Simulation summary

a-HfO2 (6.7 OH/nm²), reaction O-H* + Hf(NMe2)4 → O-Hf(NMe2)3* + HNMe2 (Hf(NMe2)4 = tetrakis(dimethylamido)hafnium) at a full inhibitor layer of 2,2,6,6-tetramethyl-3,5-heptanedione (enol) (bound by Hthd + OH* → C11H19O2* + H2O; 1.7 per nm²), 1.19 nm² cell by r2SCAN+rVV10 (remark: a surface atom is drawn up, over an unknown barrier; an unconfirmed saddle; one patch of a glass that a learned potential made) -> reacting H-N distance at the transition state 1.40 Å, reacting Hf-O distance at the transition state 2.33 Å, reacting O-H distance at the transition state 1.12 Å, reacting Hf-N distance at the transition state 2.24 Å
clean α-Al2O3(0001), etch step (*F)2(*O)3AlF → the surface without it + AlF3(g) (AlF3 leaving; once the site has reacted with 3 HF), 1.37 nm² cell by RPBE//r2SCAN+rVV10 (remark: not checked against measurements; it's only for a move to another site; other bonds change too) -> ΔE_rxn before desorption of the products 1.11 eV
the reaction CH3C(O)2CHC(CH3)O* → CH3C(CH)O* + CH3C(O)O* on Rh(111) by rev-vdW-DF2 (remark: not checked against measurements) -> energy change of the surface reaction, each species adsorbed on its own -1.40 eV
adsorbed layer of CO on Si-terminated MnP-type RhSi(011), indexed with b < a < c, 1.58 nm² cell by RPBE//rev-vdW-DF2 (remark: not checked against measurements) -> ΔE_ads per adsorbate (mean, 0.6 nm^-2, negative = exothermic) -0.81 eV, ΔE_ads per adsorbate (mean, 2.5 nm^-2, negative = exothermic) -0.82 eV, ΔE_ads per adsorbate (mean, 5.1 nm^-2, negative = exothermic) -0.84 eV, ΔE_ads per adsorbate (mean, 10.1 nm^-2, negative = exothermic) -0.50 eV, ΔE_ads per adsorbate (mean, 10.7 nm^-2, negative = exothermic) -0.40 eV, ΔE_ads per adsorbate (mean, 11.4 nm^-2, negative = exothermic) -0.32 eV
amorphous mixed oxide of indium, gallium and zinc in the atomic proportions 1:2:1, In atom (bonded to 6 O; 3.54 Å from the defect) at an O vacancy holding two H (charge 0; as two H on metals; the missing O was bonded to 1 Ga and 3 Zn; nearest metals Zn at 1.7 Å, Zn at 1.9 Å, Zn at 1.9 Å, Ga at 2.4 Å and In at 3.5 Å) by DFT-r2SCAN (remark: such values missed their lab check, which had only other elements; a learned potential made the glass; includes a lasting rearrangement of the glass) -> indium-115 quadrupolar coupling C_Q 110 MHz, quadrupolar asymmetry parameter ηQ 0.65
wurtzite aluminium nitride (P63mc), H-vacancy pair (H_i–V_N), charge 0 by DFT-r2SCAN -> QTAIM charge of a single N atom 3.2 Å away from the defect centre -2.40 e, 2-atom average of the N net atomic charge (Bader) at 3.3 Å from the defect center -2.40 e, QTAIM charge of a single N atom 3.5 Å away from the defect centre -2.39 e, 2-atom average of the Al net atomic charge (Bader) at 3.6 Å from the defect center 2.40 e
α-cristobalite SiO2(101) (4.9 single silanols/nm²), ordered monolayer of the aminosilane C15H35NOSi (O-H* + R-SiMe2(NMe2) → O-SiMe2R* + HNMe2, R = 11-hydroxyundecyl), 2.45 molecules per nm², 2 per cell by optB88-vdW on rev-vdW-DF2 geometries (remark: this kind of calculation missed its lab check; such changes were mostly too negative) -> Φ_coated − Φ_uncoated (step in E_vac at zero band bending) -0.53 eV
pair of neutral Li and Te atoms in vacuum, lowest electronic state found by scalar-relativistic r2SCAN -> energy gap between the two lowest electronic configurations found at 1.6 Å 0.82 eV, energy gap between the two lowest electronic configurations found at 1.8 Å 0.12 eV, energy gap between the two lowest electronic configurations found at 2 Å 0.31 eV